Calculated properties

Crystal  Theory  Remark  Result  expt.
Hg0.5625Cd0.4375Se/Hg0.1875Mg0.8125S0.4375Te0.5625 heterojunction, (001) orientation, at the in-plane lattice constant of ZnTe  HSE06 + SOC  -  conduction band offset ΔE_c (positive if lower in Hg0.5625Cd0.4375Se) 1.450 eV; valence band offset ΔE_v (positive if lower in Hg0.1875Mg0.8125S0.4375Te0.5625) 0.154 eV; calculated band gap E_g of Hg0.5625Cd0.4375Se 0.393 eV; calculated band gap E_g of Hg0.1875Mg0.8125S0.4375Te0.5625 1.997 eV  -
β-Ga2O3/β-Al0.75In0.25GaO3 heterojunction, (001) orientation, at the in-plane lattice constant of β-Al0.75Ga1.25O3  a dielectric-dependent hybrid + SOC  -  conduction band offset ΔE_c (positive if lower in β-Ga2O3) 0.410 eV; calculated band gap E_g of β-Ga2O3 5.210 eV; calculated band gap E_g of β-Al0.75In0.25GaO3 5.610 eV  -
In0.125Al0.25Ga0.625As/GaAs0.8125Sb0.1875 heterojunction, (001) orientation, at the in-plane lattice constant of GaAs  HSE06 + SOC  -  conduction band offset ΔE_c (positive if lower in In0.125Al0.25Ga0.625As) -0.102 eV; valence band offset ΔE_v (positive if lower in GaAs0.8125Sb0.1875) -0.388 eV; calculated band gap E_g of In0.125Al0.25Ga0.625As 1.479 eV; calculated band gap E_g of GaAs0.8125Sb0.1875 0.989 eV  -
Cd0.25Mg0.75S0.875Se0.125/Ge on Ge(110)  HSE06 + SOC  this method failed a lab check: barrier for electrons  conduction band offset ΔE_c (positive if lower in Cd0.25Mg0.75S0.875Se0.125) -0.246 eV  -
InAs0.375P0.625/InAs0.5P0.5 heterojunction, (001) orientation, at the in-plane lattice constant of InAs0.5P0.5  HSE06 + SOC  -  conduction band offset ΔE_c (positive if lower in InAs0.375P0.625) -0.053 eV; valence band offset ΔE_v (positive if lower in InAs0.5P0.5) -0.037 eV; calculated band gap E_g of InAs0.375P0.625 0.903 eV; calculated band gap E_g of InAs0.5P0.5 0.814 eV  -
β-Al0.75In0.25GaO3/β-In0.25Ga1.75O3 heterojunction, (010) orientation, at the in-plane lattice constant of β-Al0.75In0.25GaO3  a dielectric-dependent hybrid + SOC  -  conduction band offset ΔE_c (positive if lower in β-Al0.75In0.25GaO3) -0.737 eV; calculated band gap E_g of β-Al0.75In0.25GaO3 5.548 eV; calculated band gap E_g of β-In0.25Ga1.75O3 4.841 eV  -
In0.125Al0.375Ga0.5P/In0.25Al0.1875Ga0.5625P heterojunction, (001) orientation, at the in-plane lattice constant of GaP  HSE06 + SOC  -  conduction band offset ΔE_c (positive if lower in In0.125Al0.375Ga0.5P) 0.072 eV; valence band offset ΔE_v (positive if lower in In0.25Al0.1875Ga0.5625P) -0.140 eV; calculated band gap E_g of In0.125Al0.375Ga0.5P 2.083 eV; calculated band gap E_g of In0.25Al0.1875Ga0.5625P 2.016 eV  -
CdSe/MgS0.9375Se0.0625 heterojunction, (001) orientation, at the in-plane lattice constant of InP  HSE06 + SOC  -  conduction band offset ΔE_c (positive if lower in CdSe) 1.525 eV; valence band offset ΔE_v (positive if lower in MgS0.9375Se0.0625) 1.286 eV; calculated band gap E_g of CdSe 1.304 eV; calculated band gap E_g of MgS0.9375Se0.0625 4.115 eV  -
AlAs0.75Sb0.25/AlAs on GaAs(001)  HSE06 + SOC  -  conduction band offset ΔE_c (positive if lower in AlAs0.75Sb0.25) 0.053 eV; valence band offset ΔE_v (positive if lower in AlAs) 0.512 eV; calculated band gap E_g of AlAs0.75Sb0.25 1.406 eV; calculated band gap E_g of AlAs 1.971 eV  -
AlSb/GaAs0.125Sb0.875 on InAs(001)  HSE06 + SOC  -  conduction band offset ΔE_c (positive if lower in AlSb) -0.535 eV; valence band offset ΔE_v (positive if lower in GaAs0.125Sb0.875) -0.398 eV; calculated band gap E_g of AlSb 1.419 eV; calculated band gap E_g of GaAs0.125Sb0.875 0.487 eV  -
Al0.25Ga0.75As/GaAs heterojunction, (001) orientation, at the in-plane lattice constant of GaAs  HSE06 + SOC  -  conduction band offset ΔE_c (positive if lower in Al0.25Ga0.75As) -0.174 eV; valence band offset ΔE_v (positive if lower in GaAs) -0.145 eV; calculated band gap E_g of Al0.25Ga0.75As 1.623 eV; calculated band gap E_g of GaAs 1.304 eV  the interface of GaAs with Al0.25Ga0.75As: conduction band offset = 0.2 eV (in size, approximate composition), valence band offset = 0.1 eV (in size, approximate composition)
GaP0.8125Sb0.1875/Al0.0625Ga0.9375As heterojunction, (001) orientation, at the in-plane lattice constant of GaAs  HSE06 + SOC  -  conduction band offset ΔE_c (positive if lower in GaP0.8125Sb0.1875) -0.135 eV; valence band offset ΔE_v (positive if lower in Al0.0625Ga0.9375As) 0.046 eV; calculated band gap E_g of GaP0.8125Sb0.1875 1.463 eV; calculated band gap E_g of Al0.0625Ga0.9375As 1.373 eV  -